bare (0001) surface of α-Al2O3, band of the symmetric Si-C stretch of CH3 bonded to Si (mixed with the Al-O stretch of O bonded to three Al and Si; one mode per cell) at the reacting site after the step SiMe3Cl → SiMe3* + Cl*, 1.4 nm² cell by r2SCAN+rVV10 (remark: other bonds also changed, which the equation doesn't show; the product may have lower forms; less sure, as it couples to atoms that were held) => fraction of the band's vibrational character from the assigned motion 52 %